DFT results

formula  system  method  remark  on-site force constant (stiffest axis, with all other atoms held) [eV/Å²]  on-site force constant (middle axis, with all other atoms held) [eV/Å²]  on-site force constant (softest axis, with all other atoms held) [eV/Å²]
diamond cubic Si  boron–copper complex (B(Si)–Cu(i)), charge 0, C3v symmetry, atom: the defect's B, with 4 Si and 1 Cu as neighbours  r2SCAN meta-GGA  further local modes may be missing  17.9  8.30  8.23